DFT results

monoclinic HfTeS₄ (space group C2/m, No. 12)
functional: r2SCAN+D3(BJ)
ω_max(Γ) of the simulation cell: 326.1 cm^-1